First-principles data

single Sc-for-Si substitution 4.5 Å deep in the Mo/Si-terminated (110) slab of tetragonal MoSi$_2$
functional: rev-vdW-DF2
remark: this method missed its lab check on pure metals
substitution energy (Sc taken from solid Sc, Si returned to solid Si): 1.06 eV

aminated m-HfO$_2$(001) carrying 3.8 μ2-NH$_2$ and 3.8 μ2-OH per nm², band of the bend of NH bonded to three Hf (mixed with the twist of NH2 bonded to two Hf; bend of OH bonded to three Hf; the lower in wavenumber of 2 such; 2 modes per cell) at the reacting site after the step N-H* + HfCl4 → N-HfCl3* + HCl, 1.1 nm² surface cell
functional: r²SCAN+rVV10
remark: the product may have lower forms
share of the named motion in the band: 43 %